{"formula": "gaseous OF", "case": "name: oxygen monofluoride", "xc": "B2GP-PLYP-D3(BJ)//ωB97X-D3(BJ)", "remark": "not checked against measurements", "vertical ionization energy [eV]": 13.05, "vertical electron affinity [eV]": 1.76, "negative-ion vertical detachment energy [eV]": 2.64}
{"formula": "amorphous Al2O3 surface with an OH density of 7.2 nm⁻²", "case": "reaction O-H* + Ru(tmm)(CO)3 → O-Ru(CO)3(tmm·H)* (Ru(tmm)(CO)3 = tricarbonyl(trimethylenemethane)ruthenium) at a full inhibitor layer of acetylacetone (enol) (bound by Hacac + OH* → C5H7O2* + H2O; 3.6 per nm²), in-plane cell area 1.11 nm², pressure of the gas 10 Pa", "xc": "transition-state theory on HSE06-D3(BJ)//r2SCAN+rVV10", "remark": "not checked against measurements; a higher saddle may lie on the way; a surface atom is drawn up, over an unknown barrier; an unconfirmed saddle; one patch of a glass that a learned potential made; the product can fall back, so it assumes a further step that takes 1 s; the slab has a lower form; with estimated vibrations", "log10 of the site-normalised net rate (s⁻¹) at 150 °C, parallel reactions not considered": -38.0, "log10 of the site-normalised net rate (s⁻¹) at 250 °C, parallel reactions not considered": -33.5, "log10 of the site-normalised net rate (s⁻¹) at 350 °C, parallel reactions not considered": -30.4}
{"formula": "alpha-GeTe", "sg": "R3m", "case": "Ti on Ge's site", "xc": "r2SCAN+rVV10", "remark": "the spin is unsure", "number of unpaired electrons in the +2 charge state": 0.0, "number of unpaired electrons in the +1 charge state": 1, "number of unpaired electrons in the 0 charge state": 2, "Ti site-projected magnetic moment inside the PAW augmentation sphere, defect charge +1 [μB]": 1.03, "Ti site-projected magnetic moment inside the PAW augmentation sphere, defect charge 0 [μB]": 1.55}
{"formula": "Σ43 (335)[1-10] symmetric tilt grain boundary in bcc W", "xc": "r2SCAN", "minimum W-W distance [Å]": 2.48}
{"formula": "a-SiO2 with a low mass density", "case": "one CO molecule, static, min.-energy site, 1 cell, d(center–nearest atom) = 3.02 Å in pristine glass, min. contact d(C···O) = 3.00 Å", "xc": "r2SCAN+rVV10", "remark": "the glass is a bond-switching model", "maximum guest harmonic frequency in the frozen-host approximation [cm⁻¹]": 2180, "2nd highest guest harmonic frequency in the frozen-host approximation [cm⁻¹]": 130, "3rd highest harmonic frequency of the guest (host atoms fixed) [cm⁻¹]": 100, "4th largest harmonic wavenumber of the guest species with the host immobilized [cm⁻¹]": 90, "5th largest harmonic wavenumber of the guest species with the host immobilized [cm⁻¹]": 60, "6th largest harmonic wavenumber of the guest species with the host immobilized [cm⁻¹]": 50}
{"formula": "dititanium nitride (Ti2N)", "sg": "P4_2/mnm, #136", "case": "point defect Pt_Ti", "xc": "PBEsol on r2SCAN geometries", "remark": "not checked against measurements", "dissolution energy of Pt with elemental bulk Pt and Ti as reference states [eV]": 2.84}
{"formula": "Au3Cd", "sg": "Pm-3m, #221", "case": "r2SCAN-relaxed structure", "xc": "HSE06 + Boltzmann transport with a constant mean free path", "remark": "the same calculation in r2SCAN missed its lab check", "n_H(295 K) from the magnitude of the mean Hall coefficient [×10²² cm⁻³]": 10.7, "Hall mobility at 295 K divided by the mean free path in nm [cm²/Vs]": 0.659}
{"formula": "bare (100) facet of NiO", "case": "ligand transfer O* + SOCl2 → O-SOCl* + Cl*, which hands Cl to a top Ni atom (originally bonded to 5 O), cell area 1.38 nm²", "xc": "r2SCAN+rVV10", "remark": "not checked against measurements", "reaction energy ΔE_r from the isolated reactants to the product [eV]": -1.43}
{"formula": "H–S pair (neutral atoms, isolated)", "case": "lowest electronic state found, head-on collision, vs. center-of-mass energy", "xc": "scalar-relativistic Hartree-Fock", "remark": "not checked against measurements", "r_min(E = 1 eV) [Å]": 0.972, "r_min(E = 3 eV) [Å]": 0.912, "r_min(E = 10 eV) [Å]": 0.788, "r_min(E = 30 eV) [Å]": 0.625, "r_min(E = 100 eV) [Å]": 0.4136, "r_min(E = 300 eV) [Å]": 0.2365}
{"formula": "Y2B3C2", "sg": "Cmmm, #65", "case": "at the r2SCAN equilibrium geometry, lattice constants ordered a < c < b", "xc": "LAK", "average Fermi velocity [×10⁵ m/s]": 6.30}
{"formula": "Zr5Sn3N", "sg": "P6_3/mcm, #193", "case": "r2SCAN-relaxed structure", "xc": "r2SCAN + Boltzmann transport with a constant mean free path", "remark": "not checked against measurements", "three-axis-averaged transverse orbital Δρ/ρ(0) at Bℓ = 100 T nm (ℓ the mean free path) [%]": 4.6, "three-axis-averaged transverse orbital Δρ/ρ(0) at Bℓ = 1000 T nm (ℓ the mean free path) [%]": 120, "longitudinal orbital magnetoresistance Δρ/ρ at Bℓ = 100 T nm, averaged over three axes [%]": 1.8, "longitudinal orbital magnetoresistance Δρ/ρ at Bℓ = 1000 T nm, averaged over three axes [%]": 24}
{"formula": "Fe single atom + 2 V_S (adjacent, both top layer) in free-standing 1H-WS2 monolayer", "xc": "HSE06+rVV10 on r2SCAN+rVV10 geometries", "remark": "the same calculation in r2SCAN+rVV10 missed its lab check", "E_b at the lowest-energy site, relative to the free atom (positive = bound) [eV]": 3.07, "transition-state energy relative to the isolated atom, for passage through the sheet [eV]": 0.95, "energy at the most stable site relative to an adatom on the pristine sheet [eV]": -2.45, "energy relative to an adatom on the pristine sheet at the transition state for passing through [eV]": 1.58}
{"formula": "OH⁻-induced Si–Si bond breaking in water at a SiF2-Si edge position of the H-passivated Si10 cage mimicking Si(100)", "case": "1 M etchant, 3 more waters treated explicitly, associative channel", "xc": "LC-ωPBE-D3(BJ)/SMD//B3LYP-D4", "remark": "this method missed its lab check; the change with temperature is unreliable; rough, as its top isn't a saddle", "log10 of the pseudo-first-order Eyring rate constant per bond in s⁻¹ at 80 °C and 1 mol/L etchant": 4.8}
{"formula": "TiN(001)/m-ZrO2(010)/TiN(001) stack with 5.5 extra O atoms per nm²", "case": "O atom (bonded to 5 Ti at 2.08 to 2.33 Å; 0.1 Å from the defect's centre; in the electrode's outer plane) at an N vacancy (in the electrode's outer plane) in a stack", "xc": "LAK ΔSCF on r2SCAN geometries", "remark": "atoms' shifts narrowly missed their lab check; one small model of the interface; includes a wider rearrangement of the stack; atoms move off their sites; the oxide's binding energies are probably too high", "E_B(O 1s) relative to E_F, calibrated to one measured peak [eV]": 530.50}
{"formula": "GaMe3 adsorbed on bare Pt(111)", "case": "coverage 0.94 per nm², reacted: split into GaCH3 (on Pt) and 2 × CH3 (on Pt), 2 Ga-C bonds opened", "xc": "vdW-DF2", "shortest bond length between an Ga atom of the adsorbate and an Pt atom of the surface [Å]": 2.52}
{"formula": "Cu2O(100) with 5.6 bridging OH per 100 Å² (model for the native oxide on copper)", "case": "butanethiol adsorbed, in-plane cell area 1.43 nm², pressure of the gas 10 Pa", "xc": "transition-state theory on HSE06-D3(BJ)//r2SCAN+rVV10", "remark": "not checked against measurements", "log10 θ_eq of the intact molecule at 250 °C, neglecting reactions": -5.6}
{"formula": "reactant complex of the gas-phase oxidative addition Ru(chd)(CO)2 + SiH2Cl2 → RuH(SiHCl2)(chd)(CO)2", "case": "singlet; chd: 1,3-cyclohexadiene", "xc": "ωB97X-D3(BJ)", "scissile Si–H bond distance [Å]": 1.47, "MBO(Si–H) for the bond broken during the reaction": 0.95, "r_Ru–Si (bond formed during the reaction) [Å]": 3.29, "Ru–Si Mayer BO (bond made in the reaction)": 0.07, "r_Ru–H (bond formed during the reaction) [Å]": 3.39, "Ru–H Mayer BO (bond made in the reaction)": 0.00}
{"formula": "the gas-phase reaction RuOF2 → RuF2 + O", "xc": "RPBE//PBE0-D3(BJ)", "remark": "not checked against measurements; a ground state's spin is unsure; spin-orbit coupling is treated only roughly", "heat of reaction, ΔH, at 298 K [kJ mol⁻¹]": 478.0}
{"formula": "gaseous Cr(C5H4Me)2", "case": "from the crystal with space group P21/c, 4 formula units per primitive cell", "xc": "r2SCAN on an unrelaxed geometry taken from a crystal", "energy of the S = 2 state relative to the S = 1 state [kJ/mol]": 127, "energy of the S = 0 state relative to the S = 1 state [kJ/mol]": 135}
{"formula": "copper (Cu)", "sg": "Fm-3m, #225", "case": "cleavage through a sheet of Al on Cu sites in the (111) plane, Al areal density 4.52 nm⁻², i.e. 1 per 4 in-plane primitive cells, uncharged cell, interlayer spacing 2.06 Å at the cut", "xc": "r2SCAN+rVV10 on r2SCAN geometries", "remark": "not checked against measurements", "relaxed work of separation W_sep (both surfaces combined) [J m⁻²]": 3.51}
{"formula": "the reaction ScI* → Sc* + I* on Al/Sc-terminated Al3Sc(111)", "xc": "r2SCAN+rVV10//rev-vdW-DF2", "remark": "this method puts whole depositions too far uphill", "reaction energy E_rxn, non-interacting separate adsorbates [eV]": 0.94}
{"formula": "clean (110) surface of InAs", "case": "reaction Sn (adatom) + In (top layer) → Sn (top layer) + In (adatom) (an adatom's exchange into the top layer), surface supercell of 1.57 nm²", "xc": "transition-state theory on r2SCAN+rVV10", "remark": "not checked against measurements", "base-10 logarithm of the barrier-crossing rate constant in s⁻¹ at 400 °C": 5.9, "base-10 logarithm of the barrier-crossing rate constant in s⁻¹ at 550 °C": 7.0, "base-10 logarithm of the barrier-crossing rate constant in s⁻¹ at 700 °C": 7.8}
{"formula": "gaseous TiCpMe2⁻", "case": "triplet, anion of: (cyclopentadienyl)dimethyltitanium", "xc": "B2GP-PLYP-D3(BJ)//ωB97X-D3(BJ)", "remark": "the singlet is spin-contaminated, so the true gap is probably about twice this", "electronic energy difference (singlet minus triplet) [eV]": 0.24}
{"formula": "low-density a-InGaZnO4 model with ρ = 4.75 g·cm⁻³", "case": "O atom (bonded to 2 Ga and 1 Zn; 3.62 Å from the defect) at interstitial H (charge -1; as a hydroxyl; nearest metals Zn at 2.6 Å, Zn at 2.6 Å, In at 2.7 Å, Ga at 2.8 Å and Ga at 3.1 Å)", "xc": "r2SCAN", "remark": "not checked against measurements; a learned potential made the glass; metals trap two of the electrons, and in HSE06 such forms are almost never as stable as charge +1; without the cell's charged background, about 0.2 eV higher per unit of positive charge; with the core hole its sign may differ", "initial-state O 1s core-level shift (CLS) from the mean O binding energy in the defect-free film [eV]": -0.30, "O 1s binding energy shift without final-state effects, relative to the same atom in the absence of the defect [eV]": -0.12}